DFT results

Compound	Symmetry	System	Method	Remark	Isotropic hyperfine coupling constant a_iso of ⁹⁹Tc [MHz]	Technetium-99 anisotropic hyperfine coupling b (A∥ = a + 2b) [MHz]
wurtzite aluminum nitride	P63mc, No. 186	substitutional Tc impurity at the Al site (TcAl), charge +2, spin 1, about C3v symmetry, nucleus: Tc with 4 N at 1.89 to 1.94 Å, part of the defect and with the most spin	DFT-HSE06	transition-metal guests' couplings missed their lab check; the orbital term is left out, and may be large	-270	25.7